According to r2SCAN+rVV10, PSe (C2/m) has an electrons per atom (filled shells, P 3p) of 3.1, an electrons per atom (filled shells, Se 4p) of 4.2 and a band centre from the valence band top (filled shells, Se 4p) of -3.30 eV.

According to r2SCAN+rVV10, AgAuTe4 (P2/c) has an electrons per atom (filled shells, Ag 4d) of 9.8, a band centre from the Fermi level (filled shells, Ag 4d) of -4.41 eV, an electrons per atom (filled shells, Au 5d) of 9.5, a band centre from the Fermi level (filled shells, Au 5d) of -5.08 eV, an electrons per atom (filled shells, Te 5s) of 1.9 and a band centre from the Fermi level (filled shells, Te 5s) of -11.60 eV.

According to r²SCAN, Sr2Ir3PtGe4 (P-4m2) has an electrons per atom (filled shells, Ge 4p) of 2.9 and a band centre from the Fermi level (filled shells, Ge 4p) of -3.94 eV.

According to r2SCAN+rVV10, Ca3Bi2O (Cmcm) has an electrons per atom (filled shells, Bi 6s) of 1.9, a band centre from the Fermi level (filled shells, Bi 6s) of -10.55 eV, an electrons per atom (filled shells, Bi 6p) of 4.3, a band centre from the Fermi level (filled shells, Bi 6p) of -2.00 eV, an electrons per atom (filled shells, O 2p) of 5.4 and a band centre from the Fermi level (filled shells, O 2p) of -3.81 eV.

According to r2SCAN+rVV10, GeAs4Te7 (P-3m1) has an electrons per atom (filled shells, As 4p) of 3.0, a band centre from the valence band top (filled shells, As 4p) of -4.27 eV, an electrons per atom (filled shells, Te 5s) of 1.9, a band centre from the valence band top (filled shells, Te 5s) of -11.29 eV, an electrons per atom (filled shells, Te 5p) of 4.1 and a band centre from the valence band top (filled shells, Te 5p) of -2.92 eV.

According to r²SCAN, RhAuSn4 (Pbam) has an electrons per atom (filled shells, Rh 4d) of 8.5, a band centre from the Fermi level (filled shells, Rh 4d) of -2.43 eV, an electrons per atom (filled shells, Au 5d) of 9.6, a band centre from the Fermi level (filled shells, Au 5d) of -5.32 eV, an electrons per atom (filled shells, Sn 5s) of 1.5 and a band centre from the Fermi level (filled shells, Sn 5s) of -7.23 eV.

At the r²SCAN level, BiZnF5 (C2/c) shows an electrons per atom (filled shells, F 2p) of 5.7 and a band centre from the valence band top (filled shells, F 2p) of -3.04 eV.

According to r²SCAN, ScZr2Ag (P4mm) has an electrons per atom (filled shells, Sc 3d) of 1.8, a band centre from the Fermi level (filled shells, Sc 3d) of -1.20 eV, an electrons per atom (filled shells, Zr 4d) of 3.1, a band centre from the Fermi level (filled shells, Zr 4d) of -1.37 eV, an electrons per atom (filled shells, Ag 4d) of 9.7 and a band centre from the Fermi level (filled shells, Ag 4d) of -5.35 eV.

At the r²SCAN level, CaHf(AsO4)2 (I-4m2) shows an electrons per atom (filled shells, O 2p) of 5.0 and a band centre from the valence band top (filled shells, O 2p) of -2.14 eV.

According to r²SCAN, ordered Ca2Hg0.5Cd0.5Pb (R-3m) has an electrons per atom (filled shells, Hg 5d) of 10, a band centre from the Fermi level (filled shells, Hg 5d) of -7.86 eV, an electrons per atom (filled shells, Cd 4d) of 10, a band centre from the Fermi level (filled shells, Cd 4d) of -9.40 eV, an electrons per atom (filled shells, Pb 6s) of 1.8 and a band centre from the Fermi level (filled shells, Pb 6s) of -8.86 eV.

At the r²SCAN level, Zr8FeGa2 (C2/m) shows an electrons per atom (filled shells, Zr 4d) of 3.1, a band centre from the Fermi level (filled shells, Zr 4d) of -1.56 eV, an electrons per atom (filled shells, Fe 3d) of 7.0, a band centre from the Fermi level (filled shells, Fe 3d) of -1.96 eV, an electrons per atom (filled shells, Ga 4s) of 1.2 and a band centre from the Fermi level (filled shells, Ga 4s) of -6.68 eV.

At the r²SCAN level, AgPdGaF6 (P42nm) shows an electrons per atom (filled shells, Ag 4d) of 9.9, a band centre from the valence band top (filled shells, Ag 4d) of -0.79 eV, an electrons per atom (filled shells, Pd 4d) of 8.3, a band centre from the valence band top (filled shells, Pd 4d) of -2.49 eV, an electrons per atom (filled shells, Ga 4s) of 0.4 and a band centre from the valence band top (filled shells, Ga 4s) of -7.91 eV.